Simulation summary

DFT (r2SCAN) run on RhTi3Te6 in R-3 finished: K0 = 58 GPa
r2SCAN+rVV10 run on C18H14F4N2O2 in P-1 finished: K0 = 18 GPa